DFT results

We ran PBEsol on a single Y adatom on the Ag(111) surface (remark: the same calculation in r2SCAN+rVV10 missed its lab check on barriers) and found that its adatom migration barrier for hopping in the most favourable direction is 0.027 eV.

When a single W atom adsorbed on the Pt(111) surface at 1/4 ML I coverage is calculated with r²SCAN+rVV10 (remark: not checked against measurements; it has partly or wholly broken a bond of the surface; the program warned about an electronic state; the slab's magnetism may be an artefact; the added element's arrangement is assumed), the adatom migration barrier for hopping in the most favourable direction is 0.330 eV.